DFT results

WFePt4 in P4/mmm
functional: r2SCAN meta-GGA
heat of formation: -0.31 eV per atom

PdAs in P63/mmc
functional: r2SCAN meta-GGA
heat of formation: -0.29 eV per atom

Cs2LiCuF6 in P-3m1, No. 164
functional: r2SCAN meta-GGA
heat of formation: -2.61 eV per atom

C9H12N4S in P-1, No. 2
functional: r2SCAN+rVV10
heat of formation: -0.01 eV per atom

Ca3Ag2Sn2P4 in P-3m1, No. 164
functional: r2SCAN+rVV10
heat of formation: -0.69 eV per atom

MgNiRh2C in P4/mmm, No. 123
functional: r2SCAN meta-GGA
heat of formation: -0.26 eV per atom

SrScSb in P4/nmm, No. 129
functional: r2SCAN+rVV10
heat of formation: -0.96 eV per atom

SrSiO3 in Pm-3m, No. 221
functional: r2SCAN meta-GGA
heat of formation: -2.99 eV per atom
experimental value: SrSiO3 (C2/c): formation enthalpy -1633.9 kJ/mol, or -3.3868 eV/atom (298 K)

Pt2Bi3Te in P2_1, No. 4
functional: r2SCAN+rVV10
heat of formation: -0.31 eV per atom

Mg5Au2Ga5 in C2/m, No. 12
functional: r2SCAN meta-GGA
heat of formation: -0.25 eV per atom

Cs2PbGeCl6 in Fm-3m, No. 225
functional: r2SCAN+rVV10
heat of formation: -1.69 eV per atom

Ti2Ni2Ir2GaAl in P-4m2, No. 115
functional: r2SCAN meta-GGA
heat of formation: -0.78 eV per atom